Simulation summary

rev-vdW-DF2 gives the dissociation of adsorbed Zn(C2H5)(acac) into adsorbed Zn(acac) and adsorbed C2H5 on Co(0001) (acac: acetylacetonate) (remark: this method puts whole depositions too far uphill; a bond is so stretched that an adsorbate may be little more than its pieces) a ΔE of reaction with adsorbates at infinite separation of -0.35 eV.
optB88-vdW//rev-vdW-DF2 predicts that the reaction SiIOCH(CH2N(CH3)2)(CH3)* ⟶ dmap* + SiI* on a NiSi(010) slab terminated by Ni and Si (cell axes ordered b < a < c) (dmap: 1-dimethylamino-2-propoxide) (remark: not checked against measurements) has a ΔE of reaction with adsorbates at infinite separation of -0.28 eV.
rev-vdW-DF2 gives Si3H8* → SiH3SiH2* + SiH3* on Si-terminated NbSi2(10-12) with 7.8 CH3O nm⁻² preadsorbed (lateral cell area: 1.53 nm²) (remark: not checked against measurements; the surface itself rearranges; an adsorbed state may be short-lived; it may split as it lands; the layer rearranges into a higher form than its reference, and a lower one may exist) a ΔE of reaction with adsorbates at infinite separation of 0.93 eV.
r2SCAN+rVV10 gives the reaction La-O + CH3OH → La-OCH3 + H-O of one molecule with one La-O bond in La2O3 (amorphous) (one typical site with d(La–O) = 2.48 Å, CN(attacked La) = 7 O, CN(leaving O) = 4 La, ∠La–O–La = 93°, 98° and 103° to this bond) (remark: this method missed its lab check on reaction energies; a learned potential made the glass; other bonds change too; the search is unsure in glasses with a metal; the molecule falls apart with no barrier; the attacked bond doesn't fully break) a product-state energy with the free molecule plus empty glass as the zero of energy (negative = more stable) of 0.19 eV.
optB88-vdW//rev-vdW-DF2 predicts that the reaction CH3CCHCCH2* → CH2CCHCCH2* + H* on Al-terminated RuAl(100) precovered with 7.4 Al per nm² (1.07 nm² cell) (remark: not checked against measurements) has a ΔE of reaction with adsorbates at infinite separation of 0.20 eV.
rev-vdW-DF2 predicts that the reaction AlH3Cl* → AlH3* + Cl* on Al/Cu-terminated θ-CuAl2(101) (remark: this method puts whole depositions too far uphill) has a ΔE of reaction with adsorbates at infinite separation of -0.19 eV.
HSE06-D3(BJ)//r2SCAN+rVV10 gives the reaction O-Ta(NMe2)4* + NH2 → O-Ta(NMe2)3(NMeCH2)* + NH3 (hydrogen abstraction by a radical; following O-H* + Ta(NMe2)5 → O-Ta(NMe2)4* + HNMe2; the grafted Ta is bonded to one O of the surface) on α-cristobalite SiO2(101) surface with 4.9 single silanol groups/nm² (lateral cell size 1.63 nm²) (remark: not checked against measurements) a reaction energy after byproduct desorption, relative to the separated reactants of -0.96 eV, a ΔE (separated reactants → adsorbed products, before desorption) of -1.08 eV and an energy of desorption of the volatile reaction product of 0.11 eV.
rev-vdW-DF2 gives the reaction Zr(cyclo[CCHCHCHCH])Cl3* → ZrCl3* + cyclo[CCHCHCHCH]* on Al-terminated D023-ZrAl3(110) (remark: this method puts whole depositions too far uphill) a ΔE of reaction with adsorbates at infinite separation of 1.02 eV.
optB88-vdW//rev-vdW-DF2 gives the breakup of surface-bound CH3C(O)CHC(CH2)O into an adsorbed CH2C(O)CHC(CH2)O fragment and one hydrogen adatom on the scandium/silicon-terminated (010) face of ScSi (c the shortest axis, b the longest) (remark: not checked against measurements) a ΔE of reaction with adsorbates at infinite separation of -0.13 eV.
rev-vdW-DF2 predicts that I loss from adsorbed SiH2I2 to give SiH2I* and I* on the Co/Si termination of CoSi(100) after preadsorption of 4.3 PF3/nm² (lateral cell area: 1.17 nm²) (remark: not checked against measurements) has a ΔE of reaction with adsorbates at infinite separation of -0.70 eV.
rev-vdW-DF2//r2SCAN+rVV10 gives the reaction O-H* + SiH2Cl2 → O-SiH2Cl* + HCl (first ligand exchange) on hydroxylated β-Ga2O3(010), with 5.8 terminal OH and 5.8 bridging OH per nm² (1.37 nm² cell) (remark: not checked against measurements; other bonds change too) a reaction energy after byproduct desorption, relative to the separated reactants of -0.12 eV, a ΔE (separated reactants → adsorbed products, before desorption) of -0.44 eV and an energy of desorption of the volatile reaction product of 0.31 eV.
r2SCAN+rVV10//rev-vdW-DF2 gives the reaction SiHCl3* → SiHCl2* + Cl* on Si-terminated tetragonal WSi2(112) precovered with 4.0 N(CH3)2 per nm² (lateral cell area: 1.24 nm²) (remark: not checked against measurements) a ΔE of reaction with adsorbates at infinite separation of -0.78 eV.
RPBE//rev-vdW-DF2 gives the reaction SiH2I2* → SiHI2* + H* on Si-terminated PtSi(011) (axes b < a < c) precovered with 3.8 CH3 per nm² (1.58 nm² cell) (remark: not checked against measurements) a ΔE of reaction with adsorbates at infinite separation of -1.32 eV.
optB88-vdW//rev-vdW-DF2 predicts that the reaction SiH3OCH(CH3)2* → CH3CH(CH3)O* + SiH3* on Si/Ti-terminated Ti5Si3(0001) (remark: not checked against measurements; the program warned about an electronic state) has a ΔE of reaction with adsorbates at infinite separation of -1.24 eV.
r2SCAN+rVV10//rev-vdW-DF2 predicts that the reaction SiH3CH3* → SiH2CH3* + H* on Si-terminated CoSi2(111) precovered with 3.6 CO per nm² (lateral cell area: 1.12 nm²) (remark: not checked against measurements) has a ΔE of reaction with adsorbates at infinite separation of -0.80 eV.
r2SCAN+rVV10//rev-vdW-DF2 gives Mo(CH2CHCHCH2)(CH2CHCCH2)(a) → Mo(CH2CHCHCH2)(a) + CH2CHCCH2(a) on oxygen-precovered molybdenum (110) at 8.0 O nm⁻² (lateral cell area: 1.12 nm²) (remark: this method puts whole depositions too far uphill; the layer rearranges into a higher form than its reference, and a lower one may exist) a ΔE of reaction with adsorbates at infinite separation of 0.06 eV.
rev-vdW-DF2 gives the surface reaction HCOOH_ads → COOH_ads + H_ads on Ru(0001) with 2.0 × 10¹⁴ cm⁻² of preadsorbed CH2CHCHCH2 (lateral cell area: 1.02 nm²) (remark: not checked against measurements) a ΔE of reaction with adsorbates at infinite separation of -0.86 eV.
r2SCAN+rVV10 predicts that the reaction Se-Se + HCl → Se-Cl + H-Se of one molecule with one Se-Se bond in GeSe2 (amorphous) (at one 2.4 Å bond picked for a low transition state, with the attacked Se bonded to 1 Ge and 1 Se, and the leaving Se to 1 Ge and 1 Se at an angle of 94° to the bond) (remark: this method missed its lab check on reaction energies; a learned potential made the glass) has a product-state energy with the free molecule plus empty glass as the zero of energy (negative = more stable) of 0.73 eV.
HSE06-D3(BJ)//r2SCAN+rVV10 gives the etch step (*Si)2(*SiF)SiF + F(g) → (*Si)(*SiF)SiF2 + *Si• (F• breaking the Si-Si back bond) on Si(100)-(2×1), with one F on each dimer atom (1.18 nm² cell) (remark: not checked against measurements; the path was followed in a higher electronic state) an energy change from the separated reactants to the product of -3.48 eV.
RPBE//r2SCAN+rVV10 predicts that the etch step (*C)3CH + Cl(g) → (*C)3C• + HCl(g) (Cl• taking H) on diamond(111), with one H on each top C atom (0.88 nm² cell) (remark: not checked against measurements; without the halogen atom's spin-orbit coupling) has a reaction energy ΔE = E(separated products) − E(separated reactants) of -0.27 eV.
rev-vdW-DF2 predicts that the dissociation of adsorbed EtCpH into adsorbed EtCp and H on Ir(100) (EtCpH: 1-ethylcyclopentadiene) (remark: not checked against measurements) has a ΔE of reaction with adsorbates at infinite separation of -0.72 eV.
r2SCAN+rVV10//rev-vdW-DF2 predicts that HCOOH* → HCOO* + H* on Rh(211) precovered with 5.6 Cl/nm² (lateral cell area: 1.07 nm²) (remark: not checked against measurements; the slab's lower magnetic state isn't used) has a ΔE of reaction with adsorbates at infinite separation of -0.34 eV.
r2SCAN+rVV10 predicts that the reaction Ge-Se + NH3 → Ge-NH2 + H-Se of one molecule with one Ge-Se bond in GeSe (amorphous) (one site chosen for a low-lying TS, d(Ge–Se) = 2.5 Å, ∠Ge–Se–Ge = 93°, 2 Se on the attacked Ge, 2 Ge on the leaving Se) (remark: this method missed its lab check on reaction energies; a learned potential made the glass; the attacked bond doesn't fully break) has a product-state energy with the free molecule plus empty glass as the zero of energy (negative = more stable) of 1.07 eV.
PBE0-D3(BJ) on r2SCAN+rVV10 geometries predicts that the reaction In-O + CH3OH → In-OCH3 + H-O of one molecule with one In-O bond in In2O3 (amorphous) (avg. over 3 typical bond sites) (remark: the same calculation in r2SCAN+rVV10 missed its lab check on reaction energies; a learned potential made the glass; the search is unsure in glasses with a metal; many such bonds gave no path; at some sites the attacked bond doesn't fully break; at some sites it includes a lasting rearrangement of the glass) has a product-state energy with the free molecule plus empty glass as the zero of energy (negative = more stable) of 2.89 eV.